- Cs2La2SSe3 in P3m1, As substituting for Se (site 2 of 3), 16.7% As: SCAN+rVV10 computed largest gap near EF 1.026 eV, computed occupied-unoccupied gap 0.000 eV
- Bi2Sb4S2Te7 in P3m1: B3LYP computed largest gap near EF 0.842 eV, computed occupied-unoccupied gap 0.842 eV
- K5PdO2Br in P4/mmm: HSE computed largest gap near EF 1.660 eV, computed occupied-unoccupied gap 1.660 eV
- LiHTe in Pmc21, P substituting for Te (site 2 of 2), 12.5% P: GGA-PBEsol computed largest gap near EF 1.260 eV
- In2SiO5 in P-1: DFT-LDA computed largest gap near EF 2.244 eV, computed occupied-unoccupied gap 2.244 eV
- In6P5As in P-4m2: HSE computed largest gap near EF 1.179 eV, computed occupied-unoccupied gap 1.179 eV
- Nb4Rh5As5 in I-4, antimony atom occupying an arsenic lattice site (8-fold site), 1 out of 15: rev-vdW-DF2 computed largest gap near EF 0.747 eV, computed occupied-unoccupied gap 0.747 eV
- PdPS in Pbcn: HISS computed largest gap near EF 2.333 eV, computed occupied-unoccupied gap 2.333 eV; vs experiment: band gap 1.4 eV (single crystal, 300 to 450 K, thermal gap, twice the activation energy, resistivity vs temperature)
- pyrite-type SnO2 in Pa-3, tungsten atom occupying a tin lattice site, 1 out of 8: HSE (remark: doubtful: the moment doesn't fit the electron count, so bands are partly filled on this k-mesh) computed largest gap near EF 2.173 eV, computed occupied-unoccupied gap 0.000 eV, net magnetic moment of the simulation cell (spin only) 1.75 Bohr magnetons, highest spin magnetic moment among all atomic sites 1.376 Bohr magnetons; vs experiment: SnO2 (P42/mnm): band gap 3.7 eV (n-type)
- KB2SbO6 in R-3, Ti substituting for Sb, 1 in 4: rMS-RPBEl computed largest gap near EF 3.413 eV, computed occupied-unoccupied gap 0.153 eV
- Ga2AlNP2 in I-4m2, indium atom occupying an aluminum lattice site, 1 out of 5: HISS computed largest gap near EF 1.821 eV, computed occupied-unoccupied gap 1.821 eV
- MgCd2SeTe2 in P3m1, neutral vacancy on the tellurium sublattice (site 1 of 4), calculated in a cell of 36 atoms: HSE computed largest gap near EF 1.179 eV, computed occupied-unoccupied gap 1.179 eV
- Pb6SnSe4Te3 in Cm, neutral tellurium-on-selenium antisite defect (site 2 of 4), calculated in a cell of 42 atoms: HISS computed largest gap near EF 0.708 eV, computed occupied-unoccupied gap 0.708 eV
- Cu2CdSnSeTe3 in Cm, P substituting for Te (site 2 of 2), 8.33% P: HSE computed largest gap near EF 0.567 eV, computed occupied-unoccupied gap 0.000 eV
- Ag3CuF8 in R-3m, Cd substituting for Cu, 1 in 4: HISS computed largest gap near EF 0.855 eV, net magnetic moment of the simulation cell (spin only) 9 Bohr magnetons, highest spin magnetic moment among all atomic sites 0.817 Bohr magnetons
- MgCdZn2O4 in Pmm2, mercury atom occupying a zinc lattice site, 1 out of 8: M06-SX computed largest gap near EF 2.234 eV, computed occupied-unoccupied gap 2.234 eV
- LiAgBi2Se4 in P2/m: rMS-RPBEl computed largest gap near EF 0.312 eV, computed occupied-unoccupied gap 0.312 eV
- LiUBO5 in P2_1/c: TASK computed largest gap near EF 2.618 eV, computed occupied-unoccupied gap 2.618 eV
- SrZrO3 in C2/m, neutral native zirconium interstitial, calculated in a cell of 40 atoms: r²SCAN (remark: doubtful: the moment doesn't fit the electron count, so bands are partly filled on this k-mesh) computed largest gap near EF 2.473 eV, computed occupied-unoccupied gap 0.000 eV
- InGa7Se4S4 in Pm, neutral vacancy on the selenium sublattice (site 2 of 4), calculated in a cell of 32 atoms: PBEsol0 computed largest gap near EF 1.472 eV, computed occupied-unoccupied gap 1.472 eV
- Ga3P2As in C2/m, Sb substituting for As, 1 in 6: HSE computed largest gap near EF 1.126 eV, computed occupied-unoccupied gap 1.126 eV
- rock salt RaO: MS-B86bl computed largest gap near EF 2.157 eV, computed occupied-unoccupied gap 2.157 eV
- AsS2 in P2_1: HSE computed largest gap near EF 2.061 eV, computed occupied-unoccupied gap 2.061 eV
- Rb2KMnF6 in I4/m: DD-RSH-CAM computed largest gap near EF 9.614 eV, computed occupied-unoccupied gap 9.614 eV, highest spin magnetic moment among all atomic sites 3.848 Bohr magnetons